Calculated properties

## monolayer SnSe/As (0001) interface
r²SCAN+rVV10 with HSE06 band edges results
remark: this method failed a lab check: a barrier's change between two contacts, against spectra
E_c − E_F at the interface: 1.114 eV
E_F − E_v at the interface: 0.431 eV

## V₃Sn/c-BN (001) contact
r²SCAN with HSE06 band edges results
remark: this method failed its lab check
E_c − E_F at the interface: 2.93 eV
E_F − E_v at the interface: 2.86 eV

## MoO₃ (100) (Pnma) covered by ZrGe (001) (Pnma)
r²SCAN+rVV10 with HSE06 band edges results
remark: this method failed a lab check: a barrier's change between two metals on one substrate
E_c − E_F at the interface: 0.27 eV
E_F − E_v at the interface: 2.94 eV

## Co2Si on Si(111), with segregated Sb
r²SCAN with HSE06 band edges results
remark: this method failed its lab check
E_c − E_F at the interface: 0.05 eV
E_F − E_v at the interface: 1.07 eV

## B₀.₆Ba₀.₄O₁.₁₁N₀.₁₂ gate dielectric on Si
r²SCAN with hybrid band edges results
remark: a learned potential made the glass; this method failed its lab check
conduction band offset (insulator relative to the semiconductor): 1.797 eV
valence band offset (semiconductor relative to the insulator): 3.60 eV

## Li₃As (0001) (P6₃/mmc) covered by Pd (111) (Fm3̄m)
r²SCAN+rVV10 with HSE06 band edges results
remark: this method failed a lab check: a barrier's change between two metals on one substrate
E_c − E_F at the interface: 0.19 eV
E_F − E_v at the interface: 0.89 eV

## AuGa on InP(001)
r²SCAN with HSE06 band edges results
remark: this method failed its lab check
E_c − E_F at the interface: 0.47 eV
E_F − E_v at the interface: 0.87 eV

## R-3m As(0001) on I-42d ZnGeP2(110)
r²SCAN+rVV10 with HSE06 band edges results
remark: this method failed a lab check: a barrier's change between two metals on one substrate
E_c − E_F at the interface: 1.14 eV
E_F − E_v at the interface: 0.73 eV

## Al₀.₈Ta₀.₂O₁.₇ gate dielectric on GaN
r²SCAN with hybrid band edges results
remark: a learned potential made the glass; this method failed a lab check: barrier for electrons
conduction band offset (insulator relative to the semiconductor): 2.622 eV

## WSi₂/GaN (101̄0) contact
r²SCAN with HSE06 band edges results
remark: this method failed its lab check
E_c − E_F at the interface: 0.64 eV
E_F − E_v at the interface: 2.52 eV

## I4/mcm V5Si3(110) on P-4m2 InGaP2(100) [zincblende (110)]
r²SCAN+rVV10 with HSE06 band edges results
remark: this method failed a lab check: a barrier's change between two metals on one substrate
E_c − E_F at the interface: 0.65 eV
E_F − E_v at the interface: 1.13 eV

## P63/mmc Ta4AlC3(0001) on Pbam Bi2Al4O9(100)
r²SCAN+rVV10 with HSE06 band edges results
remark: this method failed a lab check: a barrier's change between two metals on one substrate
E_c − E_F at the interface: 2.25 eV
E_F − E_v at the interface: 1.61 eV